Computed values

Q: What does DFT (r2SCAN) give for K2AgAuTe2 (space group C2/m)?
A: The ρ is 5.063 g/cm3, the ⟨dNN⟩ is 2.906 Å, the lattice parameter a is 8.580 Å, the b lattice parameter is 6.932 Å, the length of lattice vector c is 7.042 Å and the β angle of the conventional unit cell is 91.80 degrees.

Task: estimate the DFT-PBEsol result for Cr3Fe (space group No. 194).
Answer: ρ 7.995 g/cm3, ⟨dNN⟩ 2.465 Å, lattice parameter a 4.970 Å, length of lattice vector c 4.114 Å and mean distance between the chromium site and the 12 closest atoms 2.498 Å